| formula | system | method | remark | core-level O 1s binding energy (from the vacuum level of the adsorbate-free surface, calibrated to one measured line) [eV] | core-level O 1s binding-energy shift (relative to the substrate's own line) [eV] |
|---|---|---|---|---|---|
| hydroxylated wurtzite ZnO(0001), with 5.6 bridging OH per nm² | surface O atom (bonded to H and Zn; accepting an H bond from O; 0.6 Å above the adsorbate-free surface's top heavy atom) beside intact adsorbed SiMe3(NMe2), coverage 0.92 per nm² | HSE06 ΔSCF on r2SCAN+rVV10 geometries | its lab check passed, but had no case like this; the slab has an unscreened polarization field; the slab's own field lowers the top's lines by roughly 0.2 eV against the substrate's; a bond of the surface opens | 533.57 | 0.45 |